Simulation summary

Calculations on cleavage of the Si–O bond in Si(CH3)(OH)2-OSi(OH)3, a molecular model of low-k organosilicate glass, by aqueous H3PO4 (1 M etchant, 3 more waters treated explicitly, associative channel) with ωB97M-V/SMD//B3LYP-D4 (remark: this method missed its lab check) yield a gas-phase electronic part of the Gibbs energy barrier at 25 °C of -45.6 kJ/mol, a continuum solvation part of the Gibbs energy barrier at 25 °C of 59.3 kJ/mol, a zero-point part of the Gibbs energy barrier at 25 °C of 8.4 kJ/mol, a thermal enthalpy part of the Gibbs energy barrier at 25 °C of -5.4 kJ/mol and an entropic (-TΔS) part of the Gibbs energy barrier at 25 °C of 68.4 kJ/mol.
Calculations on the water-only wet etch step on an oxidized Ta nitride surface (cluster TaO(OH)2-NHTaO(OH)2, Ta-N bond hydrolyzed) (hydrolysis in pure H₂O, 3 explicit waters in addition to the reactants) with ωB97M-V/SMD//B3LYP-D4 (remark: this method missed its lab check; the metal has fewer neighbors than in many solids, so may react far more easily than its film; the metal may hold too few waters; ωB97M-V's barriers on metals are below measured ones; forms with a further bridge, which can be much lower, were left out) yield a gas-phase electronic part of the Gibbs energy barrier at 25 °C of 43.8 kJ/mol, a continuum solvation part of the Gibbs energy barrier at 25 °C of 6.2 kJ/mol, a zero-point part of the Gibbs energy barrier at 25 °C of -5.1 kJ/mol, a thermal enthalpy part of the Gibbs energy barrier at 25 °C of 0.1 kJ/mol and an entropic (-TΔS) part of the Gibbs energy barrier at 25 °C of -1.2 kJ/mol.
With ωB97M-V/SMD//B3LYP-D4, we obtain for aqueous-phase Ge–O bond scission by HF + H3O⁺ in the GeO2 model cluster GeF3-OGe(OH)3 (1 M pre-complexed etchant, +3 explicit H2O, associative route) (remark: this method missed its lab check) a gas-phase electronic part of the Gibbs energy barrier at 25 °C of 42.5 kJ/mol, a continuum solvation part of the Gibbs energy barrier at 25 °C of -3.3 kJ/mol, a zero-point part of the Gibbs energy barrier at 25 °C of -0.9 kJ/mol, a thermal enthalpy part of the Gibbs energy barrier at 25 °C of -3.1 kJ/mol and an entropic (-TΔS) part of the Gibbs energy barrier at 25 °C of 5.4 kJ/mol.
Calculations on the cleavage of the Si–C bond in SiF3-CH2SiH3 (model cluster for SiC or SiCO) by aqueous F⁻ (1 M etchant, 3 more waters treated explicitly, associative channel) with ωB97M-V/SMD//B3LYP-D4 (remark: this method missed its lab check) yield a gas-phase electronic part of the Gibbs energy barrier at 25 °C of 129.0 kJ/mol, a continuum solvation part of the Gibbs energy barrier at 25 °C of -5.0 kJ/mol, a zero-point part of the Gibbs energy barrier at 25 °C of -7.7 kJ/mol, a thermal enthalpy part of the Gibbs energy barrier at 25 °C of -5.2 kJ/mol and an entropic (-TΔS) part of the Gibbs energy barrier at 25 °C of 11.6 kJ/mol.
With ωB97M-V/SMD//B3LYP-D4, we obtain for the aqueous cleavage of the Si-O bond of Si(CH3)(OCH3)(CH2OC(O)(C(CH3)(=CH2)))-OCH3 by OH⁻ (1 M etchant, 3 more waters treated explicitly, associative channel) (remark: this method missed its lab check) a gas-phase electronic part of the Gibbs energy barrier at 25 °C of -61.1 kJ/mol, a continuum solvation part of the Gibbs energy barrier at 25 °C of 46.7 kJ/mol, a zero-point part of the Gibbs energy barrier at 25 °C of 10.2 kJ/mol, a thermal enthalpy part of the Gibbs energy barrier at 25 °C of -2.7 kJ/mol and an entropic (-TΔS) part of the Gibbs energy barrier at 25 °C of 61.8 kJ/mol.
With ωB97M-V/SMD//B3LYP-D4, we obtain for the SiF3-NHSiH3 + H2O reaction in aqueous solution (Si–N cleavage, silicon nitride cluster model) (neat H₂O, associative path, 3 added explicit H₂O) (remark: this method missed its lab check; ωB97M-V's Si-N barriers are far below those from measured etch rates) a gas-phase electronic part of the Gibbs energy barrier at 25 °C of -24.6 kJ/mol, a continuum solvation part of the Gibbs energy barrier at 25 °C of 0.1 kJ/mol, a zero-point part of the Gibbs energy barrier at 25 °C of 7.1 kJ/mol, a thermal enthalpy part of the Gibbs energy barrier at 25 °C of 1.0 kJ/mol and an entropic (-TΔS) part of the Gibbs energy barrier at 25 °C of 41.7 kJ/mol.
Calculations on the aqueous cleavage of the Sb-O bond of Sb(OH)2-OSb(OH)2 (a cluster model of the native oxide of a III-V compound of Sb) by F⁻ (3 further explicit waters, etchant at 1 mol/L, associative path) with ωB97M-V/SMD//B3LYP-D4 (remark: this method missed its lab check) yield a gas-phase electronic part of the Gibbs energy barrier at 25 °C of -124.8 kJ/mol, a continuum solvation part of the Gibbs energy barrier at 25 °C of 122.4 kJ/mol, a zero-point part of the Gibbs energy barrier at 25 °C of 2.0 kJ/mol, a thermal enthalpy part of the Gibbs energy barrier at 25 °C of -8.0 kJ/mol and an entropic (-TΔS) part of the Gibbs energy barrier at 25 °C of 74.4 kJ/mol.
Calculations on aq. H2O2 oxidation of Ge(OH)3-SiH3 (Ge-Si bond, SiGe cluster model) (multistep oxidation in 1 M etchant with 3 extra explicit solvent waters) with ωB97M-V/SMD//B3LYP-D4 (remark: this method missed its lab check; ωB97M-V's barriers for Ge and SiGe are far above those from measured etch rates) yield a gas-phase electronic part of the Gibbs energy barrier at 25 °C of 134.2 kJ/mol, a continuum solvation part of the Gibbs energy barrier at 25 °C of -23.6 kJ/mol, a zero-point part of the Gibbs energy barrier at 25 °C of -11.6 kJ/mol, a thermal enthalpy part of the Gibbs energy barrier at 25 °C of 2.6 kJ/mol and an entropic (-TΔS) part of the Gibbs energy barrier at 25 °C of -4.3 kJ/mol.
Calculations on hydrolysis of the In–N bond in the InN cluster model InCl2(H2O)-NH2 by H2O in aqueous solution (hydrolysis in pure H₂O, 3 explicit waters in addition to the reactants) with ωB97M-V/SMD//B3LYP-D4 (remark: this method missed its lab check; the metal has fewer neighbors than in many solids, so may react far more easily than its film; the metal may hold too few waters; ωB97M-V's barriers on metals are below measured ones) yield a gas-phase electronic part of the Gibbs energy barrier at 25 °C of 41.8 kJ/mol, a continuum solvation part of the Gibbs energy barrier at 25 °C of 13.9 kJ/mol, a zero-point part of the Gibbs energy barrier at 25 °C of -3.5 kJ/mol, a thermal enthalpy part of the Gibbs energy barrier at 25 °C of -0.6 kJ/mol and an entropic (-TΔS) part of the Gibbs energy barrier at 25 °C of 1.3 kJ/mol.
With ωB97M-V/SMD//B3LYP-D4, we obtain for the Ge(GeH3)2(OH)-GeH3 + H2O2 reaction in water (Ge–Ge bond oxidation, Ge cluster model) (single-step oxidation in 1 M etchant, 3 extra water molecules treated explicitly) (remark: this method missed its lab check; B3LYP-D4 and ωB97M-V disagree, so the saddle may be misplaced; probably too high, as this functional overestimates saddles with a long O-O bond; ωB97M-V's barriers for Ge and SiGe are far above those from measured etch rates) a gas-phase electronic part of the Gibbs energy barrier at 25 °C of 37.3 kJ/mol, a continuum solvation part of the Gibbs energy barrier at 25 °C of 67.3 kJ/mol, a zero-point part of the Gibbs energy barrier at 25 °C of 0.3 kJ/mol, a thermal enthalpy part of the Gibbs energy barrier at 25 °C of -0.6 kJ/mol and an entropic (-TΔS) part of the Gibbs energy barrier at 25 °C of 55.9 kJ/mol.
With ωB97M-V/SMD//B3LYP-D4, we obtain for OH⁻-mediated Si–N bond breaking in the Si(OH)3-NHSiF3 cluster model of silicon nitride in water (1 M etchant, 3 more waters treated explicitly, associative channel) (remark: this method missed its lab check; a lower path may exist; ωB97M-V's Si-N barriers are far below those from measured etch rates) a gas-phase electronic part of the Gibbs energy barrier at 25 °C of 131.4 kJ/mol, a continuum solvation part of the Gibbs energy barrier at 25 °C of -57.2 kJ/mol, a zero-point part of the Gibbs energy barrier at 25 °C of -2.0 kJ/mol, a thermal enthalpy part of the Gibbs energy barrier at 25 °C of -3.5 kJ/mol and an entropic (-TΔS) part of the Gibbs energy barrier at 25 °C of 9.7 kJ/mol.
With ωB97M-V/SMD//B3LYP-D4, we obtain for the Si(SiH3)(SnH3)(OH)-H + CH3CO3H reaction in water (Si-H bond oxidation, SiGeSn cluster model) (multistep oxidation in 1 M etchant with 3 extra explicit solvent waters) (remark: this method missed its lab check) a gas-phase electronic part of the Gibbs energy barrier at 25 °C of 68.8 kJ/mol, a continuum solvation part of the Gibbs energy barrier at 25 °C of -11.6 kJ/mol, a zero-point part of the Gibbs energy barrier at 25 °C of 1.6 kJ/mol, a thermal enthalpy part of the Gibbs energy barrier at 25 °C of -1.9 kJ/mol and an entropic (-TΔS) part of the Gibbs energy barrier at 25 °C of 58.6 kJ/mol.
Calculations on Si(CH3)(OH)2–OSiH3 + NH2O⁻(aq) (Si–O cleavage, low-k SiCOH cluster model) (1 M etchant, 3 more waters treated explicitly, associative channel) with ωB97M-V/SMD//B3LYP-D4 (remark: this method missed its lab check) yield a gas-phase electronic part of the Gibbs energy barrier at 25 °C of 29.4 kJ/mol, a continuum solvation part of the Gibbs energy barrier at 25 °C of 16.9 kJ/mol, a zero-point part of the Gibbs energy barrier at 25 °C of 2.7 kJ/mol, a thermal enthalpy part of the Gibbs energy barrier at 25 °C of -3.9 kJ/mol and an entropic (-TΔS) part of the Gibbs energy barrier at 25 °C of 10.8 kJ/mol.
With ωB97M-V/SMD//B3LYP-D4, we obtain for Si–Si bond scission in SiH3-SiH3 (Si cluster model) by aqueous OH⁻ (1 M etchant, 3 more waters treated explicitly, associative channel) (remark: this method missed its lab check) a gas-phase electronic part of the Gibbs energy barrier at 25 °C of -68.0 kJ/mol, a continuum solvation part of the Gibbs energy barrier at 25 °C of 54.2 kJ/mol, a zero-point part of the Gibbs energy barrier at 25 °C of 12.8 kJ/mol, a thermal enthalpy part of the Gibbs energy barrier at 25 °C of -3.3 kJ/mol and an entropic (-TΔS) part of the Gibbs energy barrier at 25 °C of 54.7 kJ/mol.
Calculations on hydrolysis of the Ta–O bond in the Ta2O5 cluster model TaO(OH)2-OTaO(OH)2 by H2O in aqueous solution (hydrolysis in pure H₂O, 3 explicit waters in addition to the reactants) with ωB97M-V/SMD//B3LYP-D4 (remark: this method missed its lab check; the metal has fewer neighbors than in many solids, so may react far more easily than its film; the metal may hold too few waters; ωB97M-V's barriers on metals are below measured ones; forms with a further bridge, which can be much lower, were left out) yield a gas-phase electronic part of the Gibbs energy barrier at 25 °C of 85.2 kJ/mol, a continuum solvation part of the Gibbs energy barrier at 25 °C of -20.2 kJ/mol, a zero-point part of the Gibbs energy barrier at 25 °C of -1.4 kJ/mol, a thermal enthalpy part of the Gibbs energy barrier at 25 °C of -0.5 kJ/mol and an entropic (-TΔS) part of the Gibbs energy barrier at 25 °C of -0.6 kJ/mol.
With ωB97M-V/SMD//B3LYP-D4, we obtain for corner-site Si–N bond hydrolysis of SiH-NH in the Si4(NH)6 cage (cluster representing silicon nitride, H substituents on the other corners, water as solvent, H3PO4 as promoter) (1 M etchant, 3 more waters treated explicitly, associative channel) (remark: this method missed its lab check; rough, as its top isn't a saddle; ωB97M-V's Si-N barriers are far below those from measured etch rates) a gas-phase electronic part of the Gibbs energy barrier at 25 °C of 18.7 kJ/mol, a continuum solvation part of the Gibbs energy barrier at 25 °C of -2.5 kJ/mol, a zero-point part of the Gibbs energy barrier at 25 °C of -1.2 kJ/mol, a thermal enthalpy part of the Gibbs energy barrier at 25 °C of -0.6 kJ/mol and an entropic (-TΔS) part of the Gibbs energy barrier at 25 °C of 1.6 kJ/mol.